| formula | functional | remark | result |
|---|---|---|---|
| glassy InZnZrGaOx (In:Zn:Zr:Ga = 47:27:16:10) | r²SCAN with HSE06's shift | a learned potential made the glass | refractive index at a wavelength of 633 nm 2.091 |
| glassy Zr-Ba-Al-O-N (cation ratio Zr:Ba:Al = 75:14:11, N/(N+O) = 0.42) | r²SCAN+rVV10 | a learned potential made the glass | density 5.238 g/cm³; E 115 GPa; average cation CN 5.82; bond length averaged over all bonds 2.246 angstrom; formation energy relative to the pure elements -2.68 eV atom⁻¹ |
| glassy Al-Si-B-O-N (cation ratio Al:Si:B = 37:33:30, N/(N+O) = 0.24) | r²SCAN with HSE06's shift | a learned potential made the glass | calculated Tauc gap energy ET 5.42 eV; refractive index at a wavelength of 633 nm 1.657 |
| glassy Si–Sb–Te (28 at.% Si, 9 at.% Sb and 63 at.% Te) | r²SCAN with HSE06's shift | a learned potential made the glass; this method failed a lab check: Tauc gap, between like materials | calculated Tauc gap energy ET 1.14 eV |